Q: What does DFT (PBEsol) give for TiMoGe4 (space group F222)?
A: The ΔHf is -0.34 eV per atom.

Task: estimate the DFT (r2SCAN) result for PdHgIn4 (space group P4/mmm).
Answer: ΔHf -0.25 eV per atom

Task: estimate the DFT (r2SCAN) result for MgBeZn2Se4 (space group Ama2).
Answer: ΔHf -1.00 eV per atom

Q: What does DFT-LDA give for ScRu2P2 (space group I4/mmm) (remark: doubtful: it includes the strain energy of another functional's geometry)?
A: The ΔHf is -1.02 eV per atom.

Q: What does hybrid DFT (HSE06) give for NbNiMo4 (space group Cmmm)?
A: The ΔHf is 0.21 eV per atom.

Task: estimate the WC result for Sc2SSe2 (space group Immm).
Answer: ΔHf -1.89 eV per atom

Task: estimate the hybrid DFT (HSE06) result for La4In2O (space group I4/mmm).
Answer: ΔHf -1.19 eV per atom

Task: estimate the DFT-LDA result for ZnGeF6 (zinc hexafluorogermanate) (space group P-31c) (remark: doubtful: it includes the strain energy of another functional's geometry).
Answer: ΔHf -2.73 eV per atom

Q: What does DFT (r2SCAN) give for In3AlN3Sb (space group P3m1)?
A: The ΔHf is -0.31 eV per atom.

Q: What does DFT-LDA give for Hg8Te3Se5 (space group Cm) (remark: doubtful: it includes the strain energy of another functional's geometry)?
A: The ΔHf is -0.07 eV per atom.

Task: estimate the DFT (PBEsol) result for BaMn2Al2 (space group I4/mmm).
Answer: ΔHf 0.26 eV per atom

Task: estimate the DFT (PBEsol) result for Sn2Zn2SeTe3 (space group Cm).
Answer: ΔHf -0.26 eV per atom